1. AgGaNb2S5 [Pmn21]: r2SCAN+rVV10 volume per atom 18.9 Å3/atom
2. NiF4 [C2/m]: r2SCAN+U+rVV10 volume per atom 10.8 Å3/atom